Calculations on a Cl adatom on Pt(100) with r2SCAN+rVV10 yield a distance to the closest Pt atom at the transition state for the easiest surface hop of 2.37 Å, a height above the topmost atom of the clean surface at the saddle point of the lowest-barrier hop of 1.67 Å, a Bader charge at the saddle point for the most favorable hop of -0.33 e and an adatom spin moment magnitude (Hirshfeld) at the lowest-barrier hopping saddle point of 0.00 μB.